Simulation summary

[DFT-HSE06] monoclinic hafnium(IV) oxide, Sn–Si defect pair (Sn_Hf–Si_Hf), in its lowest form at each charge (remark: its two charges lie on unlike sites or axes; not checked against measurements): transition level above valence band (0/-2) = 4.23 eV, pressure coefficient of the transition level's height above the valence band (0/-2) = 35 meV/GPa, pressure coefficient of the transition level's depth below the conduction band (0/-2) = -34 meV/GPa
[rev-vdW-DF2] the reaction ScCp3* → ScCp2* + (Cp)* on Al/Sc-terminated Al3Sc(111) precovered with 2.5 CH3CH(CH2)CH3 per nm², 2.03 nm² cell (remark: this method missed its lab check on clean surfaces' barriers; the barrier may be too high, as the path starts above the reactants' lowest state; any barrier to entering the layer is left out; only an estimate, as no saddle converged): energy of the transition state relative to the gas-phase reactant = -0.88 eV
[DFT-r2SCAN] θ-CuAl2 (101)[010] symmetric tilt grain boundary with Cl replacing Cu, 1.08 solute atoms per nm² (remark: not checked against measurements; a lower structure of the clean boundary exists): segregation energy from the same sort of site in bulk CuAl2 (negative if bound) (most stable site) = -1.21 eV
[r2SCAN ΔSCF on HSE06 geometries] Si(001)/SiO2/Hf0.5Zr0.5O2 stack, Zr atom (bonded to 6 O at 1.98 to 2.30 Å; 2.4 Å from the defect's centre; 3.2 Å into the amorphous Hf0.5Zr0.5O2 from the SiO2/Hf0.5Zr0.5O2 interface nearest the channel's lower face) at an O vacancy (charge +2; 0.9 Å into the amorphous Hf0.5Zr0.5O2 from the SiO2/Hf0.5Zr0.5O2 interface nearest the channel's lower face) in a stack (remark: atoms' shifts narrowly missed their lab check; one small model of the interface; includes a wider rearrangement of the stack; atoms move off their sites; a final state kept from drawing electrons into an empty level): core-level Zr 3d binding-energy shift (relative to the mean line inside the amorphous Hf0.5Zr0.5O2 without the defect) = 0.23 eV
[rev-vdW-DF2] amorphous InGaZnO4 with 6.9 OH/nm², band of the W-F stretch of F bonded to W (mixed with the bend of OH bonded to Ga and W; the higher in wavenumber of 2 such; one mode per cell) at the reacting site after the step O-H* + WF6 → O-WF5* + HF, 1.2 nm² cell (remark: such values missed their lab check in r2SCAN+rVV10; one small patch, and a learned potential made the glass; the product may have lower forms): harmonic wavenumber = 649 cm-1
[rev-vdW-DF2] reaction Ru(C2H5)Cp(CO)2* → Ru(C2H5)Cp(CO)* + CO* on Ru(10-15) precovered with 8.9 O per nm², 1.69 nm² cell (remark: this method missed its lab check on clean surfaces' barriers; the layer rearranges into a higher form than its reference, and a lower one may exist; the layer has a lower arrangement that the search missed; the barrier may be too high, as the path starts above the reactants' lowest state; the search may have missed a lower arrangement of the layer): activation barrier from the adsorbed reactant = 0.71 eV
[DFT-r2SCAN] non-crystalline In-Ga oxide of metal composition In:Ga = 1:2, Ga atom (bonded to 4 O; 3.02 Å from the defect) at interstitial H (charge +1; as a hydroxyl; nearest metals Ga at 2.3 Å, Ga at 2.4 Å, In at 2.8 Å, Ga at 3.0 Å and Ga at 3.0 Å) (remark: not checked against measurements; a learned potential made the glass; without the cell's charged background, about 0.2 eV higher per unit of positive charge; with the core hole its sign may differ): initial-state Ga 1s binding-energy shift (relative to its element's mean in the defect-free film) = 0.12 eV, initial-state Ga 1s binding-energy shift (relative to the same atom without the defect) = 0.11 eV
[r2SCAN+rVV10] tetragonal P4mm PbZr0.5Ti0.5O3(001) slab between two Co-terminated CoAl(001) contacts held at the same potential, 16 cation planes thick, ending in (Zr,Ti)O2 below and PbO above, ordered alloy, CsCl-type CoAl strained to fit the film, abrupt single-domain model, polarized away from the top interface (remark: not checked against measurements; sensitive to spin; a band edge is near the Fermi level in r2SCAN+rVV10, so carriers may spill into the film): out-of-plane electric field in the film (negative if it opposes the polarization) = -4.2 MV/cm
[HSE06 ΔSCF on r2SCAN geometries] bixbyite diindium trioxide, W–Mg defect pair (W_In–Mg_In), charge +2, on the In site with 6 O at 2.18 Å and the In site with 6 O at 2.13 to 2.23 Å, atom: Mg with 6 O at 2.04 to 2.51 Å, part of the defect (remark: such values missed their lab check, which had only other elements; the frozen core may make Mg's shifts 10 to 20% too large): core-level Mg 2p binding-energy shift (relative to Mg on In's site at charge -1) = 1.34 eV
[PBEsol on r2SCAN geometries] Ti3SiC2 (space group P63/mmc), interstitial Be (remark: not checked against measurements): solution energy (against bulk Be) = 0.39 eV
[RPBE//rev-vdW-DF2] atomic Co adsorbed on Co/Si-terminated CoSi(100) precovered with 15.4 Si per nm², 1.56 nm² cell (remark: the same calculation in rev-vdW-DF2 missed its lab check on clean surfaces; the surface itself rearranges; the layer is metastable): formation energy (against Co(s)) = -1.19 eV
[DFT-PBEsol] bcc elemental tantalum, Co–vacancy pair (V_Ta–Co_Ta), in the lowest form on its migration path (remark: this method missed its lab check): relaxation volume = -16.1 Å³